* Ca2MgCu2 (P-3m1), Pb dopant on a Mg site, site fraction 1/6: PET-OMat-S (machine-learned potential) energy of substitution 0.2 eV
* Hf2Si (I4/mcm), As dopant on a Si site, site fraction 1/8: r2SCAN meta-GGA energy of substitution -0.4 eV